Simulation summary

formula	symmetry	system	method	remark	result	experiment
Y4SiSe3	I4/mmm	(100) surface, 8.6 Å film	MACE-MPA-0 (machine-learned potential)	-	surface energy 0.6 J/m²	-
Al3Mn4Ti2	P-3m1, No. 164	point defect Ti_Al (q = 0) (next to 8 Mn and 6 Ti), 36-atom supercell	r2SCAN	doubtful	density of states within about 0.4 eV of the Fermi level 0.487 states/eV per atom; spin polarisation near the Fermi level -52.24 %; net spin moment of the cell 14.93 μB; largest spin moment on one atom 2.796 μB	-
Sc6P3As2Sb	P-1, No. 2	-	r2SCAN+SOC	-	density of states within about 0.4 eV of the Fermi level 0.141 states/eV per atom	-
Zn5Au2Ir(100) slab	I4/mmm, No. 139	8.0 Å thick film	HSE06	-	theoretical band gap 0.0 eV	-
HgCdCs4Te4	I222, No. 23	-	r2SCAN	doubtful	mean electron mass 0.38 electron masses	-
CoWGe	P31m, No. 157	point defect Sb_Ge (9-fold site), 1-in-9 replacement	r2SCAN	-	density of states within about 0.4 eV of the Fermi level 0.663 states/eV per atom; spin polarisation near the Fermi level -29.06 %; net spin moment of the cell 13.31 μB; largest spin moment on one atom 1.179 μB	-
tricopper germanide (Cu3Ge)	Pm-3m, No. 221	(311) surface, 6.6 Å thick film	HSE06	-	theoretical band gap 0.0 eV	-
Al3Ga3P2As4	Pmm2, No. 25	point defect Si_As (next to 1 Al and 3 Ga), with 6.25% silicon	r2SCAN	-	lattice constant a 3.958 Å; lattice constant b 11.88 Å; lattice constant c 5.606 Å; mean distance from the doped site to its 4 nearest neighbours 2.395 Å; change in volume per atom -0.026 %	-
CsCuF3	P4/mbm	(101) surface, 11.7 Å film	SOGGA	-	theoretical band gap 0.0 eV	-
CrRh2Te4	C2/m	(110) surface, 7.5 Å film	r2SCAN	-	theoretical band gap 0.0 eV	-
K6MnTe4	P63mc	neutral Te vacancy (8-fold site), 44-atom cell	SOGGA	-	net spin moment of the cell 20 μB; largest spin moment on one atom 4.206 μB	-
V2HfP	Cmcm, No. 63	point defect B_i (q = 0), pure-element reservoirs, 24-atom supercell	HSE06	doubtful: it includes the strain energy of another functional's geometry	defect formation energy -0.2 eV	-
Ru4VGe3(100) slab	I4/mmm, No. 139	10.6 Å thick film	r2SCAN+D3(BJ)-ATM	-	work function 4.7 eV	-
MgLa2Pd3As4	P-4m2	neutral Pd vacancy (4-fold site), 40-atom cell, from the pure elements	HSE06	doubtful: it includes the strain energy of another functional's geometry	defect formation energy 1.6 eV	-
Al2Se5	C2/m, No. 12	point defect Va_Se (q = 0) (3-fold site), 42-atom simulation cell, Se-rich chemical potentials	HSE06+D3(BJ)	doubtful: it includes the strain energy of another functional's geometry	defect formation energy 3.9 eV	-
Hg2Yb(10-11) slab	P6/mmm, No. 191	10.6 Å thick film	HSE06	-	theoretical band gap 0.0 eV	-
C49-titanium disilicide(110) slab	-	17.0 Å thick film	LDA	-	theoretical band gap 0.0 eV	bulk TiSi2 (C49, Cmcm): band gap 0 eV (metallic, no gap)
Bi2Sn2Cu3Au(11-20) slab	P3m1, No. 156	10.7 Å thick film	HSE06	doubtful: it includes the strain energy of another functional's geometry	surface energy 0.7 J/m²	-
Ti3Ge	Pm-3n, No. 223	point defect Ga_Ge, 1-in-8 replacement	PET-OMAD-S (machine-learned potential)	-	substitution energy 0.6 eV	-
MAX-phase GaTi2C	-	-	r2SCAN	-	lattice constant a 3.068 Å; lattice constant c 13.36 Å; density 5.412 g/cm³; mean distance to the nearest neighbour 2.286 Å; shortest distance between two atoms 2.107 Å	a = 3.07, c = 13.52 Å (MAX phase)
MoWSn2S8	P-6m2, No. 187	-	HSE06	-	theoretical widest gap near the Fermi level 0.373 eV; theoretical gap between filled and empty levels 0.373 eV	-
Pd3CuIr4	C222, No. 21	-	PBEsol	-	energy of formation 0.1 eV per atom	-
Bi2In3SbS6	Cm, No. 8	-	LDA	-	volume 25 Å³ per atom	-
Co2TaTi(110) slab	P4/mmm, No. 123	4.0 Å thick film	LDA	-	density of states within about 0.2 eV of the Fermi level 1.075 states/eV per atom	-
Mg6PtAg2	P-3m1	(10-11) surface, 11.0 Å film	PBEsol	-	work function 3.4 eV	-
SrLi2Se2	P-3m1, No. 164	point defect Va_Sr (q = 0), 30-atom supercell	SOGGA	doubtful: the moment doesn't fit the electron count, so bands are partly filled on this k-mesh	net spin moment of the cell 0.501 μB; largest spin moment on one atom 0.041 μB	-
Ge3Si	R3m, No. 160	point defect As_Ge (site 4 of 12), 1-in-36 replacement	r2SCAN	-	lattice constant a 3.972 Å; lattice constant c 77.64 Å; mean distance from the doped site to its 4 nearest neighbours 2.471 Å; change in volume per atom 0.192 %	-
LaSc5Rh4	P4/mmm	-	PET-OMat-S (machine-learned potential)	-	shear modulus (Hill average) 42.47 GPa; Young's modulus (Hill average) 108.3 GPa; elastic constant C11 168.5 GPa; elastic constant C12 60.52 GPa; elastic constant C13 49.45 GPa; elastic constant C33 96.00 GPa	-
SnTeS4	-	point defect Va_Sn (q = 0) in a sheet, 36-atom supercell	HISS+SOC	doubtful	theoretical widest gap near the Fermi level 0.879 eV; theoretical gap between filled and empty levels 0.879 eV	-
LaPt4Zn6	P-6m2	neutral Pt vacancy (10-fold site), 33-atom cell, from the pure elements	PBEsol	-	defect formation energy 2.0 eV	-
ZnPdYb	-	film, in (001) orientation,, ca. 8 Å thick, outermost ytterbium exchanged for yttrium	PBEsol	-	work function 3.1 eV	-
Ge7Si	Pm, No. 6	point defect Va_Si (q = 0), 32-atom supercell	HSE06	-	theoretical gap between filled and empty levels 0.000 eV	-